Formula & Case & Theory & Remark & Initial-state Zn 1s binding energy relative to the average for zinc in the defect-free film [eV] & Initial-state contribution to the Zn 1s binding energy shift, referenced to the same atom with no defect present [eV] \\
\hline
amorphous InGaZnO4 (cooled at 3 K/ps) & Zn atom (bonded to 4 O; 3.82 Å from the defect) (the lower in shift of 2 such) at an O vacancy holding two H (charge 0; as two H on metals; the missing O was bonded to 2 In, 1 Ga and 1 Zn; nearest metals Ga at 1.7 Å, Zn at 2.0 Å, In at 2.2 Å, In at 2.6 Å and Zn at 3.3 Å) & DFT-r2SCAN & not checked against measurements; a learned potential made the glass; with the core hole its sign may differ & 0.31 & 0.34 \\